Task: estimate the r2SCAN+rVV10 result for the BeTe(110)/CuInS₂(110) heterointerface, lattice match 3 (remark: this method missed its lab check).
Answer: VBO (film − the substrate) -0.09 eV and CBO (film − the substrate) 1.59 eV

Task: estimate the r2SCAN+rVV10 with HSE06 band edges result for the HoNiSb(110)/cubic CdSe(110) heterointerface (remark: 4f levels left out).
Answer: VBO (film − the substrate) 1.52 eV and CBO (film − the substrate) 0.54 eV

Task: estimate the r2SCAN+rVV10 with HSE06 band edges result for the KLaO₂(101̄4)/ScAlN₂(010) [wurtzite (10-10)] heterointerface.
Answer: VBO (film − the substrate) -1.99 eV and CBO (film − the substrate) -1.07 eV

Q: What does r2SCAN+rVV10 with HSE06 band edges give for the KSmS₂(101̄4)/GaSb(110) heterointerface (remark: 4f levels left out)?
A: The VBO (film − the substrate) is -1.95 eV and the CBO (film − the substrate) is 0.53 eV.